Computed values

Bi_i in CDO (SiCOH), CH3/Si = 2/3, charge state -1, ground-state site in each structural model, averaged over models by DFT (r2SCAN) (remark: the glass is a bond-switching model) → Bader charge on the Bi atom -0.15 e, total magnetic moment 0 μB
wurtzite gallium nitride, vacancy–fluorine defect pair (V_Ga–F_N), charge +2, spin 3/2, about Cs symmetry, nucleus: Ga with 4 N at 1.93 to 1.94 Å, 1.93 Å from the atom with the most spin, mean of 2 alike, the lower in isotropic coupling's size of 2 such by r2SCAN on HSE06 geometries (remark: a state with opposed spins is lower; the ground state is unsure) → ⁶⁹Ga quadrupole coupling constant 11.1 MHz, Voronoi spin population of the atom -0.006 electrons
Ti(CH3NCH2)/γ-TiAl(110) (Al-terminated) by rev-vdW-DF2 → shortest titanium-titanium bond from adsorbate to surface 2.45 Å, shortest Ti–Al bond length between adsorbate and surface 2.66 Å, shortest C–Al bond length between adsorbate and surface 2.21 Å, shortest N–Al bond length between adsorbate and surface 1.96 Å, Ti–C bond length in the adsorbate 2.22 Å, max. C-H bond length (adsorbate) 1.11 Å
α-quartz SiO2 (P3221), F on O's site next to a vacancy of Si, in its lowest form at each charge by DD-r2SCAN (remark: depends on the cell's size; not checked against measurements) → pressure derivative of the (0/-1) level position above the valence-band maximum -9 meV/GPa, ∂(E_CBM − ε(0/-1))/∂P 138 meV/GPa